Computed values

At the r2SCAN shifted to the HSE06 gap level, RbK2AgF4 (Cmcm) shows a n_∞ of 1.47, an optical permittivity ε_opt of 2.16, a refractive index n (λ = 589 nm) of 1.48, an optical birefringence (λ → ∞) of 0.008, a birefringence value (Δn) at λ = 589 nm of 0.008 and an Abbe number (ν_d) of 65. According to r2SCAN shifted to the HSE06 gap, Ba2In2Si3O10S (Pca2_1) has a n_∞ of 1.81, an optical permittivity ε_opt of 3.27, a refractive index n (λ = 589 nm) of 1.84, an optical birefringence (λ → ∞) of 0.038, a birefringence value (Δn) at λ = 589 nm of 0.043 and an Abbe number (ν_d) of 41. According to r2SCAN shifted to the HSE06 gap, LiNbFeSn (F-43m) has a n_∞ of 4.88, an optical permittivity ε_opt of 23.8, a refractive index n (λ = 589 nm) of 6.63, a threshold energy for direct absorption of 1 per micrometer of 1.77 eV, a calculated optical absorption onset relative to E_g of 0.60 eV and a threshold energy for direct absorption of 10 per micrometer of 1.84 eV. According to r2SCAN+rVV10 shifted to the HSE06 gap, Li(H2Se)(SeH) (C2/m) has a n_∞ of 1.86, an optical permittivity ε_opt of 3.45, a refractive index n (λ = 589 nm) of 1.92, an optical birefringence (λ → ∞) of 0.207, a birefringence value (Δn) at λ = 589 nm of 0.247 and an Abbe number (ν_d) of 19. According to r2SCAN+U+rVV10 shifted to the HSE06 gap, Fe2VBr8 (C2/m) has a n_∞ of 2.09, an optical permittivity ε_opt of 4.36, a refractive index n (λ = 589 nm) of 2.44, an optical birefringence (λ → ∞) of 0.270, a birefringence value (Δn) at λ = 589 nm of 0.747 and a threshold energy for direct absorption of 1 per micrometer of 2.27 eV. According to r2SCAN shifted to the HSE06 gap, Ra3Sc2O5F2 (I4/mmm) has a n_∞ of 1.91, an optical permittivity ε_opt of 3.64, a refractive index n (λ = 589 nm) of 1.94, an optical birefringence (λ → ∞) of 0.017, a birefringence value (Δn) at λ = 589 nm of 0.020 and an Abbe number (ν_d) of 39. At the r2SCAN+rVV10 shifted to the HSE06 gap level, Sn4Se3S (Pm) shows a n_∞ of 3.76, an optical permittivity ε_opt of 14.2, a refractive index n (λ = 589 nm) of 5.25, an optical birefringence (λ → ∞) of 0.188, a birefringence value (Δn) at λ = 589 nm of 0.777 and a threshold energy for direct absorption of 1 per micrometer of 1.44 eV. At the r2SCAN shifted to the HSE06 gap level, NiFeS4 (P2_1/c) shows a n_∞ of 3.34, an optical permittivity ε_opt of 11.2, a refractive index n (λ = 589 nm) of 3.88, an optical birefringence (λ → ∞) of 0.043, a birefringence value (Δn) at λ = 589 nm of 0.134 and a threshold energy for direct absorption of 1 per micrometer of 2.20 eV. According to r2SCAN+rVV10 shifted to the HSE06 gap, C10H7ClN2O2 (P21) has a n_∞ of 1.97, an optical permittivity ε_opt of 3.87, a refractive index n (λ = 589 nm) of 2.38, an optical birefringence (λ → ∞) of 0.378, a birefringence value (Δn) at λ = 589 nm of 0.705 and a threshold energy for direct absorption of 1 per micrometer of 2.22 eV. According to r2SCAN shifted to the HSE06 gap, Bi2OS2 (Cmc2_1) has a n_∞ of 3.12, an optical permittivity ε_opt of 9.75, a refractive index n (λ = 589 nm) of 3.60, an optical birefringence (λ → ∞) of 0.306, a birefringence value (Δn) at λ = 589 nm of 0.437 and a threshold energy for direct absorption of 1 per micrometer of 2.37 eV. At the r2SCAN shifted to the HSE06 gap+SOC level, LaBiOS2 (P4/nmm) shows a n_∞ of 3.79, an optical permittivity ε_opt of 14.3, a refractive index n (λ = 589 nm) of 3.73, an optical birefringence (λ → ∞) of 1.402, a birefringence value (Δn) at λ = 589 nm of 0.937 and a threshold energy for direct absorption of 1 per micrometer of 0.69 eV. At the r2SCAN shifted to the HSE06 gap level, Na2Pu2O7 (C2/m) shows a n_∞ of 2.23, an optical permittivity ε_opt of 4.98, a refractive index n (λ = 589 nm) of 2.45, an optical birefringence (λ → ∞) of 0.330, a birefringence value (Δn) at λ = 589 nm of 0.769 and a threshold energy for direct absorption of 1 per micrometer of 1.87 eV.